Computed values

When Ca₃PtAl₃Ge₂ (space group P6̄2m) is calculated with r²SCAN, the resistivity rise at 300 K is 0.38 % per K, the resistivity at 77 K is 3.7 μΩ cm, the resistivity of 8nm wire along best of three axes at 300 K is 53 μΩ cm, the current weighted mean free path at 300 K is 10 nm, the Drude lifetime at 300 K is 15 fs and the electronic thermal conductivity by Wiedemann Franz at 300 K is 24 W/(m K).
When Zr₂SnC MAX phase (space group P6₃/mmc) is calculated with r²SCAN, the resistivity rise at 300 K is 0.38 % per K, the resistivity at 77 K is 2.5 μΩ cm, the resistivity of 8nm wire along best of three axes at 300 K is 26 μΩ cm, the current weighted mean free path at 300 K is 9.2 nm, the Drude lifetime at 300 K is 12 fs and the electronic thermal conductivity by Wiedemann Franz at 300 K is 43 W/(m K).
When NiPtSi2 (space group P21/m) is calculated with PBEsol with spin–orbit coupling, the resistivity rise at 300 K is 0.38 % per K, the resistivity at 77 K is 3.1 μΩ cm, the resistivity of 8nm wire along best of three axes at 300 K is 33 μΩ cm, the current weighted mean free path at 300 K is 7.2 nm, the Drude lifetime at 300 K is 11 fs and the electronic thermal conductivity by Wiedemann Franz at 300 K is 34 W/(m K).
We ran r²SCAN on BaGe₆ (space group Cmcm) and found that its resistivity rise at 300 K is 0.35 % per K, its resistivity at 77 K is 8.2 μΩ cm, its resistivity of 8nm wire along best of three axes at 300 K is 19 μΩ cm, its current weighted mean free path at 300 K is 4.8 nm, its Drude lifetime at 300 K is 5.9 fs and its electronic thermal conductivity by Wiedemann Franz at 300 K is 18 W/(m K).
When SnP₃ (space group R3̄m) is calculated with PBEsol with spin–orbit coupling, the resistivity rise at 300 K is 0.38 % per K, the resistivity at 77 K is 4.7 μΩ cm, the resistivity of 8nm wire along best of three axes at 300 K is 42 μΩ cm, the current weighted mean free path at 300 K is 9.1 nm, the Drude lifetime at 300 K is 12 fs and the electronic thermal conductivity by Wiedemann Franz at 300 K is 21 W/(m K).
When SmPtAs (space group P6₃/mmc) is calculated with r²SCAN, the resistivity rise at 300 K is 0.35 % per K, the resistivity at 77 K is 11 μΩ cm, the resistivity of 8nm wire along best of three axes at 300 K is 81 μΩ cm, the current weighted mean free path at 300 K is 8.0 nm, the Drude lifetime at 300 K is 14 fs and the electronic thermal conductivity by Wiedemann Franz at 300 K is 14 W/(m K).
We ran r²SCAN on Sc₂Ru₁₂P₇ (space group P6̄) and found that its resistivity rise at 300 K is 0.39 % per K, its resistivity at 77 K is 12 μΩ cm, its resistivity of 8nm wire along best of three axes at 300 K is 58 μΩ cm, its current weighted mean free path at 300 K is 3.1 nm, its Drude lifetime at 300 K is 12 fs and its electronic thermal conductivity by Wiedemann Franz at 300 K is 7.3 W/(m K).
When Mg₂IrAg₂ (space group I4/mmm) is calculated with r²SCAN, the resistivity rise at 300 K is 0.35 % per K, the resistivity at 77 K is 1.2 μΩ cm, the resistivity of 8nm wire along best of three axes at 300 K is 20 μΩ cm, the current weighted mean free path at 300 K is 21 nm, the Drude lifetime at 300 K is 20 fs and the electronic thermal conductivity by Wiedemann Franz at 300 K is 120 W/(m K).
When Nb₄InAlC₂ (space group P6̄m2) is calculated with r²SCAN, the resistivity rise at 300 K is 0.41 % per K, the resistivity at 77 K is 2.5 μΩ cm, the resistivity of 8nm wire along best of three axes at 300 K is 27 μΩ cm, the current weighted mean free path at 300 K is 6.6 nm, the Drude lifetime at 300 K is 11 fs and the electronic thermal conductivity by Wiedemann Franz at 300 K is 31 W/(m K).